Calculated properties

Compound  Space group  Functional  Result
CaSn4  Cmmm  r2SCAN  density ρ 6.34 g/cc; E<sub>compound</sub> − E<sub>competing</sub> phases 130 meV per atom; atomisation energy per atom 3.22 eV per atom; electronic density of states at the Fermi level N(E<sub>F</sub>) 0.48 per eV per atom
CaPt  P63/mmc  r2SCAN  density ρ 8.11 g/cc; E<sub>compound</sub> − E<sub>competing</sub> phases -11 meV per atom; atomisation energy per atom 4.85 eV per atom; electronic density of states at the Fermi level N(E<sub>F</sub>) 0.31 per eV per atom
tetragonal gallium monofluoride  P4/nmm  r2SCAN  density ρ 4.59 g/cc; atomisation energy per atom 3.49 eV per atom
hexagonal RbCuAu<sub>2</sub>  P6/mmm  r2SCAN+rVV10  density ρ 8.31 g/cc; E<sub>compound</sub> − E<sub>competing</sub> phases 150 meV per atom; atomisation energy per atom 3.20 eV per atom; electronic density of states at the Fermi level N(E<sub>F</sub>) 0.30 per eV per atom